When Tl2Sn2S5 [C2/c] is calculated with r²SCAN+rVV10, the density is 5.73 g/cc, the energy relative to competing phases is 10 meV/atom and the cohesion energy is 3.51 eV/atom. In experiments on it, the density is 5.73 g/cm³ (monoclinic, calculated from lattice parameters, X-ray).
When Cs2 I6 Li1 Sc1 [#225] is calculated with r²SCAN+rVV10, the density is 4.54 g/cc, the energy relative to competing phases is 10 meV/atom and the cohesion energy is 3.20 eV/atom.
We ran r²SCAN+rVV10 on Cu2 In1 S3 [#9] (NM calculation) and found that its density is 4.79 g/cc, its cohesion energy is 3.88 eV/atom and its density of states at the Fermi energy is 0.474 per eV per atom.
We ran r²SCAN on Ac2 Ag1 K1 Se4 [#166] and found that its density is 6.02 g/cc and its cohesion energy is 4.34 eV/atom.
We ran r²SCAN+rVV10 on Ag1 Fe1 K1 Te2 [#119] and found that its density is 5.35 g/cc, its energy relative to competing phases is 83 meV/atom and its cohesion energy is 3.22 eV/atom.
We ran r²SCAN+rVV10 on K1 Mn2 O1 Sb1 [#107] and found that its density is 4.44 g/cc, its cohesion energy is 3.54 eV/atom and its density of states at the Fermi energy is 0.152 per eV per atom.
We ran r²SCAN+D4 on Te2 Ti1 Zr2 [#139] and found that its density is 6.43 g/cc, its energy relative to competing phases is 44 meV/atom and its density of states at the Fermi energy is 0.47 per eV per atom.
When Cu1 Pb1 Rh2 [#225] is calculated with r²SCAN, the density is 12.90 g/cc, the energy relative to competing phases is 26 meV/atom, the cohesion energy is 4.45 eV/atom and the density of states at the Fermi energy is 0.40 per eV per atom.
We ran r²SCAN on Li2BeO2 [I-42d] and found that its density is 2.36 g/cc, its energy relative to competing phases is -9 meV/atom and its cohesion energy is 4.92 eV/atom.
When K2 Mo1 Te4 [#121] is calculated with GGA-PBE, the density is 3.74 g/cc, the energy relative to competing phases is 182 meV/atom and the cohesion energy is 2.96 eV/atom.
When Be2MnO3 [Pca21] is calculated with r²SCAN+U+rVV10, the density is 3.87 g/cc.
When Ag1 Ca1 O4 V1 [#74] is calculated with r²SCAN+U, the density is 4.68 g/cc and the energy relative to competing phases is 34 meV/atom.
When YPdAs [P63mc] is calculated with r²SCAN, the density is 7.51 g/cc, the cohesion energy is 4.99 eV/atom and the density of states at the Fermi energy is 0.121 per eV per atom.
When Au2 K1 [#139] is calculated with GGA-PBE, the density is 8.46 g/cc, the energy relative to competing phases is 83 meV/atom, the cohesion energy is 2.55 eV/atom and the density of states at the Fermi energy is 0.30 per eV per atom.
We ran r²SCAN+rVV10 on SiCCl3F3 [C2/m] and found that its density is 2.10 g/cc, its energy relative to competing phases is 336 meV/atom and its cohesion energy is 3.98 eV/atom.
When Zr4Al3 [P6/mmm] is calculated with r²SCAN, the density is 5.36 g/cc, the cohesion energy is 5.30 eV/atom and the density of states at the Fermi energy is 0.47 per eV per atom. In experiments on it, the density is 5.3 g/cm³.
When ScNbN2 [P63/mmc] is calculated with DFT-LDA, the density is 6.65 g/cc and the density of states at the Fermi energy is 0.01 per eV per atom.
When Ba1 La1 O6 Ti2 [#123] is calculated with GGA-PBE, the density is 6.11 g/cc, the energy relative to competing phases is 10 meV/atom, the cohesion energy is 6.72 eV/atom and the density of states at the Fermi energy is 0.30 per eV per atom.
We ran r²SCAN+U on delafossite AgNiO₂ [#166] and found that its density is 7.18 g/cc, its energy relative to competing phases is -28 meV/atom and its density of states at the Fermi energy is 0.34 per eV per atom.
When Al1 Fe2 Ti1 [#225] is calculated with r²SCAN, the density is 6.38 g/cc and the density of states at the Fermi energy is 0.78 per eV per atom.
When Cr1 Si4 V1 [#123] is calculated with r²SCAN, the density is 4.94 g/cc, the energy relative to competing phases is 42 meV/atom, the cohesion energy is 4.80 eV/atom and the density of states at the Fermi energy is 0.32 per eV per atom.
When At6 Fr2 Te1 [#225] is calculated with r²SCAN+rVV10, the density is 7.05 g/cc.
We ran GGA-PBEsol on perovskite SrCrO₃ and found that its density is 5.77 g/cc and its density of states at the Fermi energy is 0.45 per eV per atom.
When B2 Ti1 [#141] is calculated with r²SCAN, the density is 4.55 g/cc, the cohesion energy is 6.78 eV/atom and the density of states at the Fermi energy is 0.05 per eV per atom. In the lab, B2 Ti1 (P6/mmm) shows a density of 4.5 g/cm³ (whisker) and a cohesive energy of 445 kcal/mol, or 6.43 eV per atom (derived from formation enthalpy at 298 K).